{"formula": "ZrNiCuZn", "sg": "F-43m", "xc": "hybrid DFT (HSE06)", "density of states within about 0.4 eV of the Fermi level [states/eV per atom]": 0.569}